FeSi2 [Cmce] by r2SCAN+rVV10 → computed electronic band gap 0.97 eV; vs measured: band gap = 0.87 eV (direct, optical absorption)
CoGeAs [P2<sub>1</sub>/c] by r2SCAN meta-GGA → computed electronic band gap 0.00 eV
Ag<sub>2</sub>HgSnSe<sub>3</sub>S [Cm] by HSE06 hybrid DFT → computed electronic band gap 0.60 eV
GaO [Imm2] by HSE06 hybrid DFT → computed electronic band gap 2.67 eV